Computed values

Ag2BaF6 (No. 162)
functional: r2SCAN
volume: 17.8 Å³/atom

BiY6P2Te3 (No. 12)
functional: r²SCAN+rVV10
volume: 27.2 Å³/atom